Computed values

HSE gives the Fᵢ–V_{Si} center in diamond cubic Si [Fd3̄m, No. 227] (lowest-energy configuration for each charge state) a defect relaxation volume for q = 0 of -5.4 Å³, a (dE_f/dε_∥)_min over orientations, (001) biaxial strain, tension positive, q = 0 of -21 meV/%, a maximum dE_f/dε over defect orientations for biaxial tensile strain in the (001) plane, charge state 0 of 165 meV/%, a dE_f/dε for uniaxial stress ∥ [110] (ε > 0 in tension, q = 0, min. over orientations) of -35 meV/% and a highest slope of formation energy vs. tensile strain among defect orientations, uniaxial stress along [110], charge 0 of 187 meV/%.
DD-r2SCAN gives the Oᵢ–C_{Si} center in beta-N₄Si₃ (lowest-energy configuration for each charge state) (remark: not checked against measurements) a V_rel (q = -2, EF = VBM) of 3.2 Å³, a relaxation volume in charge state -2 with the Fermi level at the conduction band minimum of -1.4 Å³, a slope of defect formation energy vs. (001) biaxial tensile strain, charge state -2, Fermi level at VBM of -129 meV/%, a strain sensitivity of the defect formation energy under [100] uniaxial tensile stress, signed minimum over orientations (q = -2, Fermi level at VBM) of -96 meV/% and a max. dE_f/dε over orientations (uniaxial stress ∥ [100], tensile ε > 0, q = -2, EF = E_VBM) of -2 meV/%.
r2SCAN (VASP) predicts that Cu on Ru's site at the intrinsic stacking fault on (111) in Ru [Fm-3m] has a relaxation volume Ω_rel in the bulk-like region distant from the fault of -1.2 Å³.
HSE gives the Oᵢ–W_{In} center in GaInO₄Zn [P2/m, No. 10] (ordered-cation model, ground-state structure for each q) (remark: not checked against measurements) a V_rel (q = +3, EF = VBM) of 16.4 Å³, a relaxation volume in charge state +3 with the Fermi level at the conduction band minimum of 27.5 Å³, a slope of defect formation energy vs. (001) biaxial tensile strain, charge state +3, Fermi level at VBM of 230 meV/% and a linear coefficient of E_f(ε) for uniaxial stress in the [100] direction, ε > 0 in tension, charge state +3, εF at the VBM of 0 meV/%.
r²SCAN predicts that the V_{Al}–Zr_{Al} center in 2H-AlN (lowest-energy configuration for each charge state) (remark: not checked against measurements) has a defect relaxation volume for q = 0 of 10.2 Å³, a dE_f/dε for biaxial strain in the (001) plane, tension positive, q = 0 of -355 meV/%, a dE_f/dε for uniaxial stress ∥ [100] (ε > 0 in tension, q = 0, min. over orientations) of -130 meV/% and a highest slope of formation energy vs. tensile strain among defect orientations, uniaxial stress along [100], charge 0 of -125 meV/%.
r²SCAN predicts that the V_Rh–N complex in AlRh [Pm3̄m, No. 221] (N adjacent to 4 Al and 1 Rh) (remark: rough, from a coarse k-mesh) has a trace of the relaxation volume tensor of -0.5 Å³.
HSE gives Cr_{Hf} in m-HfO₂ (lowest-energy configuration for each charge state) (remark: not checked against measurements) a V_rel (q = -2, EF = VBM) of 4.0 Å³ and a relaxation volume in charge state -2 with the Fermi level at the conduction band minimum of 3.9 Å³.
HSE gives Ge_{Al} in B3 AlAs (lowest-energy configuration for each charge state) (remark: not checked against measurements) a defect relaxation volume for q = 0 of 5.1 Å³, a dE_f/dε for biaxial strain in the (001) plane, tension positive, q = 0 of -25 meV/% and a strain derivative of the defect formation energy under uniaxial tension along [110], charge state 0 of -12 meV/%.
r²SCAN gives P on Al's site in alpha-Al2O3 [R-3c] (in its lowest form at each charge) (remark: not checked against measurements) a V_rel (q = -1, EF = VBM) of 10.6 Å³ and a relaxation volume in charge state -1 with the Fermi level at the conduction band minimum of 2.6 Å³.
r²SCAN predicts that a chlorine-on-aluminum substitution in Cu$_{3}$Al [Pmmn] (a < b setting) has a relaxation volume in a 192-site supercell of 7.9 Å³, a minimum interatomic distance between the defect atom and Cu of 2.55 Å, an off-centre displacement of the Cl defect atom from its site of 0.13 Å and a QTAIM charge of the Cl defect atom of -0.60 e.
r²SCAN gives off-center substitutional H at the Si site in RuSi [Pm3̄m, No. 221] a relaxation volume in a 216-site supercell of -5.2 Å³, a minimum interatomic distance between the defect atom and Ru of 1.76 Å, an off-centre displacement of the H defect atom from its site of 1.08 Å and a QTAIM charge of the H defect atom of -0.12 e.
GGA-PBEsol predicts that Pᵢ in 3C-CSi (ground-state configuration along the migration path) (remark: a rival form or path lies close; not checked against measurements) has a V_rel (q = +1, EF = VBM) of 24.1 Å³ and a relaxation volume in charge state +1 with the Fermi level at the conduction band minimum of 23.5 Å³.
r²SCAN predicts that the V_Al–O complex in AlCo [Pm3̄m, No. 221] (O coordination: 1 Co + 4 Al, one Co relocated (Co site → Al site)) (remark: run without spin, though r2SCAN would give the crystal moments; rough, from a coarse k-mesh) has a trace of the relaxation volume tensor of -0.5 Å³.
r²SCAN predicts that V_{Pt} in Pt₂Si [I4/mmm, No. 139] has a relaxation volume in a 96-site supercell of -5.8 Å³.
r²SCAN gives interstitial P in HfZrO4 [Pc] (an ordered alloy, in the lowest form on its migration path) (remark: a rival form or path lies close; not checked against measurements) a V_rel (q = -1, EF = VBM) of 17.3 Å³ and a relaxation volume in charge state -1 with the Fermi level at the conduction band minimum of 15.3 Å³.
GGA-PBEsol predicts that Sn on Ni's site in Ni [Fm-3m] (remark: the same calculation in RPBE missed its lab check) has a trace of the relaxation volume tensor of 8.4 Å³, a rate of change of formation energy with (111) in-plane biaxial tensile strain of -168 meV/% and a strain derivative of the defect formation energy under uniaxial tension along [100] of -33 meV/%.
RPBE gives C_{Si} in B31 NiSi (remark: not checked against measurements) a trace of the relaxation volume tensor of -5.4 Å³, a rate of change of formation energy with (001) in-plane biaxial tensile strain of 99 meV/% and a strain derivative of the defect formation energy under uniaxial tension along [100] of 1 meV/%.
r²SCAN gives B on Ga's site next to interstitial H in wurtzite GaN [P63mc] (in its lowest form at each charge) (remark: not checked against measurements) a V_rel (q = +1, EF = VBM) of -4.4 Å³, a relaxation volume in charge state +1 with the Fermi level at the conduction band minimum of 1.4 Å³, a slope of defect formation energy vs. (001) biaxial tensile strain, charge state +1, Fermi level at VBM of -1 meV/%, a strain sensitivity of the defect formation energy under [100] uniaxial tensile stress, signed minimum over orientations (q = +1, Fermi level at VBM) of -41 meV/% and a max. dE_f/dε over orientations (uniaxial stress ∥ [100], tensile ε > 0, q = +1, EF = E_VBM) of 82 meV/%.
GGA-PBEsol gives Pᵢ in alpha-quartz O₂Si [P3₂21, No. 154] (ground-state configuration along the migration path) (remark: a rival form or path lies close; not checked against measurements) a V_rel (q = -1, EF = VBM) of 42.1 Å³ and a relaxation volume in charge state -1 with the Fermi level at the conduction band minimum of 29.6 Å³.
HSE predicts that Fᵢ in C-type O₃Y₂ (ground-state configuration along the migration path) (remark: a rival form or path lies close; not checked against measurements) has a V_rel (q = -1, EF = VBM) of 6.1 Å³ and a relaxation volume in charge state -1 with the Fermi level at the conduction band minimum of 1.4 Å³.
HSE gives N on O's site next to a vacancy of O in rutile GeO2 [P42/mnm] (in the lowest form on its migration path) (remark: a rival form or path lies close; not checked against measurements) a V_rel (q = +1, EF = VBM) of 3.8 Å³ and a relaxation volume in charge state +1 with the Fermi level at the conduction band minimum of 12.3 Å³.
r²SCAN gives Ti on Si's site paired with interstitial Si in Ti5Si3 [P63/mcm] (lowest such form found) a relaxation volume in a 144-site supercell of 17.6 Å³.
GGA-PBEsol gives Mn_{Zr} in rock-salt NZr [Fm3̄m, No. 225] (remark: not checked against measurements) a trace of the relaxation volume tensor of -2.4 Å³, an on-site magnetic moment of the solute of 3.8 μB, a ΔM_tot (defective minus pristine cell) of 4.0 μB, a rate of change of formation energy with (001) in-plane biaxial tensile strain of 64 meV/% and a strain derivative of the defect formation energy under uniaxial tension along [100] of 27 meV/%.
r²SCAN gives the Si_{C}–B_{C} center in diamond (C) (lowest-energy configuration for each charge state) a defect relaxation volume for q = 0 of 10.5 Å³, a dE_f/dε for biaxial strain in the (001) plane, tension positive, q = 0 of -527 meV/%, a dE_f/dε for uniaxial stress ∥ [110] (ε > 0 in tension, q = 0, min. over orientations) of -295 meV/% and a highest slope of formation energy vs. tensile strain among defect orientations, uniaxial stress along [110], charge 0 of -225 meV/%.